| Crystal | Symmetry | System | Functional | Result |
|---|---|---|---|---|
| Ag2 Cu1 P1 S4 | I4̄, no. 82 | conduction electrons | HSE06 + spin-orbit coupling | maximum power factor per unit relaxation time (PF/τ) for Seebeck magnitudes ≥ 100 μV/K at 300 K 2.0 ×10¹⁰ W/(m K² s); maximum power factor per unit relaxation time (PF/τ) for Seebeck magnitudes ≥ 100 μV/K at 600 K 5.6 ×10¹⁰ W/(m K² s) |
| B6 Ga1 O18 Sr6 Y1 | R3̄, no. 148 | - | r2SCAN | calculated bandgap 5.42 eV |